Calculated properties

baddeleyite-type hafnium(IV) oxide, Ti_Hf-F_i pair, ground-state structure at each charge state q; hybrid DFT (HSE06) (remark: the supercell may bias an open shell's anisotropy; not checked against measurements); dE_f/dε_∥ ((001) biaxial strain, tension positive, charge state -2, E_F = E_VBM): -24 meV/%; ∂E_form/∂ε for [100] uniaxial loading with free lateral relaxation, tensile strain positive, charge -2, Fermi energy at the VBM: -29 meV/%
α-aluminum(III) oxide [R-3c], point defect Cd_Al, ground-state structure at each charge state q; HSEsol (remark: the supercell may bias an open shell's anisotropy; not checked against measurements); dE_f/dε_∥ ((001) biaxial strain, tension positive, charge state +1, E_F = E_VBM): -189 meV/%; ∂E_form/∂ε for [100] uniaxial loading with free lateral relaxation, tensile strain positive, charge +1, Fermi energy at the VBM: -66 meV/%